Ag6In [C2/m] was studied in PBEsol, where its volume equals 17 Å³/atom.

Within HSE06, WNb3Se4Te4 [P3m1] is found to have a calculated band gap of 0.0 eV.

Within PBEsol, orthorhombic Sr2OIBr [Ima2, #46] is found to have a static permittivity of 11.

Within vdW-DF3-opt1, ZrTe [P4/nmm] (+1.2% biaxial strain in the (001) plane) is found to have a lowest optical phonon at the zone centre (negative if imaginary) of 58.04 cm⁻¹.

CsErS2 [R-3m] (-1.2% biaxial strain in the (0001) plane) was studied in PBEsol, where its largest spin moment on one atom equals 2.789 μB, its energy relative to the unstrained cell equals 2.092 meV/atom and its mean in-plane stress, positive in tension equals -1.019 GPa.

FeCo2Pb [Fm-3m] was studied in LDA, where its calculated band gap equals 0.0 eV.

Within PBEsol, BaGeP2 [I-42d] is found to have an elastic constant C13 of 29.38 GPa, an elastic constant C33 of 53.52 GPa, an elastic constant C44 of 19.61 GPa, a Poisson's ratio (Hill average) of 0.298, a longitudinal speed of sound in a polycrystal of 4.286 km/s and a transverse speed of sound in a polycrystal of 2.297 km/s.

Within WC, tetragonal CoZr5 [P4/mmm, #123] is found to have a density of states within about 0.2 eV of the Fermi level of 1.096 states/eV per atom.